DFT results

CaHfNi2 [P4/mmm]; DFT-r2SCAN; resistivity times mean free path along worst axis: 14.4 ×10⁻¹⁶ Ω m²
Sc2Pt2Ag [P4/mbm]; DFT-r2SCAN; resistivity times mean free path along worst axis: 14.6 ×10⁻¹⁶ Ω m²
SbSe2 [P-3m1, trigonal]; r2SCAN+rVV10; resistivity times mean free path along worst axis: 27.9 ×10⁻¹⁶ Ω m²
Y2AgO2 [I4/mmm, tetragonal]; DFT-r2SCAN; resistivity times mean free path along worst axis: 986 ×10⁻¹⁶ Ω m²
Y3Sc [Pmm2, orthorhombic]; DFT-r2SCAN; resistivity times mean free path along worst axis: 33.8 ×10⁻¹⁶ Ω m²; spin polarisation of current: 2 %
Sc6Ru5Rh [Immm, orthorhombic]; DFT-r2SCAN; resistivity times mean free path along worst axis: 10.0 ×10⁻¹⁶ Ω m²
LaIr4Ga [P6/mmm, hexagonal]; DFT-r2SCAN; resistivity times mean free path along worst axis: 19.1 ×10⁻¹⁶ Ω m²
Nb2V2GeSi [P4mm, tetragonal]; DFT-r2SCAN; resistivity times mean free path along worst axis: 20.6 ×10⁻¹⁶ Ω m²
HfTaN [C2/m, monoclinic]; DFT-r2SCAN; resistivity times mean free path along worst axis: 35.4 ×10⁻¹⁶ Ω m²
CaZn2In2 [I4/mmm, tetragonal]; DFT-r2SCAN; resistivity times mean free path along worst axis: 13.4 ×10⁻¹⁶ Ω m²
MnIr3Zn2 [Cmmm, orthorhombic]; DFT-r2SCAN; resistivity times mean free path along worst axis: 36.5 ×10⁻¹⁶ Ω m²
Ba2MgIn6 [P-3m1]; DFT-r2SCAN; resistivity times mean free path along worst axis: 38.1 ×10⁻¹⁶ Ω m²
W2MoB [Cmcm]; DFT-r2SCAN; resistivity times mean free path along worst axis: 14.6 ×10⁻¹⁶ Ω m²
Pd3Zn3Al [R-3m, rhombohedral]; DFT-r2SCAN; resistivity times mean free path along worst axis: 15.8 ×10⁻¹⁶ Ω m²
tungsten digermanide [Pnma, orthorhombic]; DFT-r2SCAN; resistivity times mean free path along worst axis: 87.2 ×10⁻¹⁶ Ω m²
Y2Cu15Al2 [R-3m, rhombohedral]; DFT-r2SCAN; resistivity times mean free path along worst axis: 13.5 ×10⁻¹⁶ Ω m²
Ti2Sb [Pnma, orthorhombic]; DFT-r2SCAN; resistivity times mean free path along worst axis: 25.3 ×10⁻¹⁶ Ω m²
Zr3Ni2RuGa3 [P-62m, hexagonal]; DFT-r2SCAN; resistivity times mean free path along worst axis: 59.6 ×10⁻¹⁶ Ω m²
Y6C2Bi3 [I4/mmm, tetragonal]; r2SCAN+rVV10; resistivity times mean free path along worst axis: 215 ×10⁻¹⁶ Ω m²
Pd6GaAl [P4/mmm, tetragonal]; DFT-r2SCAN; resistivity times mean free path along worst axis: 10.8 ×10⁻¹⁶ Ω m²
LaRh2IrAl4 [R-3m]; DFT-r2SCAN; resistivity times mean free path along worst axis: 66.7 ×10⁻¹⁶ Ω m²
Fe2CoCuN [P4/mmm, tetragonal]; DFT-r2SCAN; resistivity times mean free path along worst axis: 15.4 ×10⁻¹⁶ Ω m²; spin polarisation of current: 5 %
FeCo5In4 [P4/mmm, tetragonal]; DFT-r2SCAN; resistivity times mean free path along worst axis: 27.9 ×10⁻¹⁶ Ω m²; spin polarisation of current: 24 %
Nb2MoCr [P4/mmm, tetragonal]; DFT-r2SCAN; resistivity times mean free path along worst axis: 14.6 ×10⁻¹⁶ Ω m²